DFT results

At the MACE-MPA-0 (machine-learned potential) level, neutral Ti_Co in Ti3Co2Al3 in P-62m (supercell size: 24 atoms, reference: pure elements) shows a formation enthalpy of 1.68 eV.
According to rev-vdW-DF2, the FeCo4Ni4 (001) surface in I4/mmm (film thickness 6.9 Å) has a net spin moment of 1.36 μB/atom.
At the vdW-DF2 level, the TaRh2 (010) surface in Cmcm (film thickness 11.9 Å) shows an electronic density of states near the Fermi level (within about 0.2 eV) of 0.793 states/eV per atom.
At the MS1 level, a two-dimensional structure of As2Se3 (diarsenic triselenide) in P-3m1 (layer count 1) shows an electron effective mass m* of 0.11 m_e.
At the r2SCAN meta-GGA level, the La2Rh2Pd (100) surface in P4/mbm (film thickness 11.0 Å) shows a surface formation energy of 1.07 J/m^2.
According to r2SCAN meta-GGA, Si_As in AgSnAsTe3 in P2_1/m (25% Si-doped) has a lattice parameter a of 8.760 Å, a unit-cell edge length b of 4.145 Å, a c lattice constant of 9.860 Å, a ⟨d_NN⟩ (dopant site, 6-fold coordination) of 2.970 Å and a relative variation of the volume per atom of -1.189 %.
In the lab, SrCu2O2 (I41/amd) shows a band gap of 3.2 eV (p-type). According to WC, SrCu2O2 in I41/amd has a calculated width of the largest electronic gap close to E_F of 1.828 eV and a calculated energy gap between occupied and unoccupied states of 1.828 eV.
At the PET-MAD-S 1.6 (machine-learned potential) level, Lu substituting for Y in Mg3La4Y in P4/mmm (1 in 4) (remark: doubtful: it relaxed to a cell whose proportions differ from the given one's by over 8%) shows an energy of substitution of 0.01 eV.